With HSE06, we obtain for Cs3Bi (Fm-3m, cubic) a theoretical E_gap of 0.95 eV. Experimentally, it has a band gap of 0.55 eV (β).
Calculations on Bi2MgO4 (C2/m, monoclinic) with r2SCAN yield a modulus of elasticity in shear of 35 GPa and a tensile modulus of 87 GPa.